First-principles data

r²SCAN+SOC gives Sn replacing Hf (SnHf) (site 4 of 5) in NbTiHf5N7 [R3m, no. 160] (6.67% Sn doping) an electronic density of states near the Fermi level (within about 0.4 eV) of 0.314 states/eV per atom. HSE06 predicts that a (101) slab of Cu3Ag2 [P4/nmm, no. 129] (11.3-Å-thick slab) has an electronic density of states near the Fermi level (within about 0.2 eV) of 0.205 states/eV per atom. PBEsol gives GeSiC2 [Ama2, no. 40] a volume per atom of 13.9 Å³/atom. r2SCAN gives a neutral As-site vacancy (VAs) (site 2 of 2) in In3PAs2 [P2_1, no. 4] (24-atom supercell) a mean outward NN displacement Δr around the defect of -0.161 angstrom and a maximum host-atom displacement of 0.611 angstrom. v2-sregTM gives a neutral Ni-site vacancy (VNi) (next to 6 Sn and 3 Y) in SnNiY [P31m, no. 157] (27-atom supercell) an electronic density of states near the Fermi level (within about 0.4 eV) of 0.527 states/eV per atom. When Mg2GeO4 (spinel, Fd-3m) is measured, the optical gap is 5.1 eV (film, spectroscopic ellipsometry). PBEsol gives Mg2GeO4 [Cmc2_1, no. 36] a calculated E_gap of 3.33 eV. r2SCAN predicts that a (100) slab of PuOCl [P4/nmm, no. 129] (7.9-Å-thick slab) has an E_vac − E_CBM of 2.79 eV. HSE06 predicts that a (110) slab of SnOsNbLi [F-43m, no. 216] (11.1-Å-thick slab) has an E_vac − EF of 3.83 eV. HSE06 predicts that a (100) slab of Ru2YbSi2 [I4/mmm, no. 139] (8.3-Å-thick slab) has an electronic density of states near the Fermi level (within about 0.2 eV) of 0.305 states/eV per atom. TASK gives Au4GeO4 [P42/n] a hole effective mass (harmonic mean over directions) of 1.395 m_0. r2SCAN predicts that Pd2Si5GeP4 [P1, no. 1] has a mixing enthalpy with respect to P1 PdSi3P2 and P1 PdGe3P2 of 11.56 meV per atom. PBEsol gives the (100) surface of CeCoSb2 [P4/nmm] (6.5 Å film) an average nearest-neighbor distance of 2.710 angstrom, a height difference between the highest and lowest nuclei in the film of 4.419 angstrom and a shortest interatomic distance d_min of 2.438 angstrom. r2SCAN predicts that Ir substituting for Co (next to 3 Ga and 6 Zr) in Zr3Co2Ga4 [P-6] (1 in 6) (remark: doubtful: two programs disagree under PBEsol) has an a of 6.669 angstrom and a cell parameter along the c axis of 3.799 angstrom. HSE06 predicts that ZnPd6La2 [P-3m1, no. 164] has an electronic density of states near the Fermi level (within about 0.2 eV) of 0.216 states/eV per atom. PBEsol gives the (0001) surface of Fe4Co3 [R-3m] (11.3 Å film) an E_vac − EF of 4.11 eV. Measurements on Ga2S3 (Cc) find a formation enthalpy of -122.8 kcal/mol (298 K). r²SCAN+D4 gives hexagonal Ga2S3 (remark: doubtful: it includes the strain energy of another functional's geometry) a heat of formation of -0.88 eV/atom. AM05 gives the (100) surface of CaMgGa3 [I-4m2] (6.3 Å film) (remark: doubtful: it includes the strain energy of another functional's geometry) a surface energy γ of 1.03 J m-2. r2SCAN predicts that Co substituting for Ru (site 2 of 3) in V2Mn3Ru3 [R3m] (1 in 12) (remark: doubtful) has an a of 4.229 angstrom, a cell parameter along the c axis of 20.74 angstrom, an average of the 14 shortest interatomic distances from the doping site of 2.750 angstrom and a relative change in volume per atom of -0.710 %. r2SCAN predicts that a (001) slab of GaIn6Mg5 [Immm, no. 71] (6.7-Å-thick slab) has a surface energy γ of 0.67 J m-2. r2SCAN predicts that a (001) slab of Ru6NbHf5 [Immm, no. 71] (13.6-Å-thick slab) has an E_vac − EF of 4.34 eV. SCAN+rVV10 predicts that Te replacing I (TeI) in TlBr2I [P6_3/mmc, no. 194] (1 of 8 replaced) has a total spin magnetic moment of the cell of 1 μ_B and a highest spin magnetic moment among all atomic sites of 0.462 μ_B. PBEsol gives Fe replacing Pt (FePt) (site 3 of 5) in CuPt12Rh3 [P4/mmm, no. 123] (4.17% Fe doping) an a of 3.865 angstrom, a cell parameter along the c axis of 15.48 angstrom, an average of the 12 shortest interatomic distances from the doping site of 2.713 angstrom and a relative change in volume per atom of -0.505 %. r2SCAN gives P replacing Te (PTe) in AgSrTeF [P4/nmm, no. 129] (1 of 8 replaced) an energy of substitution of 1.54 eV. HISS gives Sn2ZnNi4Y [R-3m, no. 166] an electronic density of states near the Fermi level (within about 0.2 eV) of 0.393 states/eV per atom. HSE06 gives the (110) surface of WCu4Al3 [P4/mmm] (7.8 Å film) (remark: doubtful) an E_vac − EF of 4.46 eV. r2SCAN gives a (100) slab of RhCa2F8 [C2/m, no. 12] (9.0-Å-thick slab) an E_vac − E_CBM of 5.57 eV. PBEsol gives Ge substituting for In (site 2 of 3) in Ba2Zn3In4Ga [C222] (1 in 12) an electronic density of states near the Fermi level (within about 0.4 eV) of 0.381 states/eV per atom. MEAM (force field) gives a (100) slab of Fe5Mn2 [P-1, no. 2] (8.7-Å-thick slab) a surface energy γ of 2.29 J m-2. HSE06 gives a (010) slab of Sn5In4 [C2/m, no. 12] (7.2-Å-thick slab) (remark: doubtful: it includes the strain energy of another functional's geometry) a surface energy γ of 0.34 J m-2. BLYP gives Ni2NbTa3Si4 [Cm, no. 8] (remark: doubtful: it includes the strain energy of another functional's geometry) a heat of formation of -0.40 eV/atom. HSE06 predicts that a (001) slab of In2IrBa [Cmcm, no. 63] (12.1-Å-thick slab) has a calculated E_gap of 0.00 eV. HSE06 predicts that MgBa3O [Pm-3m, no. 221] has a volume per atom of 35.3 Å³/atom.